{"compound": "51.1ZnO-40.2SnO2-8.7Ga2O3 glass (mol%)", "method": "r²SCAN with HSE06's shift", "remark": "a learned potential made the glass", "refractive index at a wavelength of 633 nm": 2.043}
{"compound": "B68C11N9H12 glass (2.025 g/cm3)", "method": "r²SCAN with HSE06's shift", "remark": "a learned potential made the glass; this method failed a lab check: refractive index", "refractive index at a wavelength of 633 nm": 2.946}